Computed values

We ran MS-B86bl on a SrGeSe3(0 0 1) slab in C2/m (thickness t = 18.8 Å) and found that its E_vac − E_CBM is 3.25 eV.
When an ordered Ga0.25Al0.75P0.25Sb0.75(11-20) slab in R3m (thickness t = 10.6 Å) is calculated with PBEsol, the E_vac − E_CBM is 4.41 eV.
We ran LDA on a Na2HgF4(0 0 1) slab in C2/m (thickness t = 15.3 Å) and found that its E_vac − E_CBM is 4.44 eV.
When the (010) surface of AgCd2GaSe4 in Cm (4.2 Å film) is calculated with PBEsol+D3(BJ), the E_vac − E_CBM is 3.62 eV.
We ran r2SCAN on a Cs3F2Cl(10-10) slab in P-3m1 (thickness t = 3.8 Å) and found that its E_vac − E_CBM is 0.47 eV.
When the (11-20) surface of CaSnTeO6 in P312 (5.3 Å film) is calculated with r2SCAN, the E_vac − E_CBM is 5.21 eV.
When the (100) surface of Ge2STe in P21/m (17.3 Å film) is calculated with LAK, the E_vac − E_CBM is 3.42 eV.
We ran HSE06 on a sheet of SnTeS4 and found that its E_vac − E_CBM is 4.96 eV.